Simulation summary

Cu3AsTe4 in Pmn2_1, (001) biaxial strain, ε = -0.75% by r²SCAN => volume 26.2 Å³/atom
BaBiSeS in R3m by PBEsol => volume 29.1 Å³/atom
MgPd2Ag in F-43m by MACE-MPA-0 (machine-learned potential) => volume 16.6 Å³/atom
lanthanum iron germanide La3Fe2Ge2 in Immm by PBEsol => volume 22.4 Å³/atom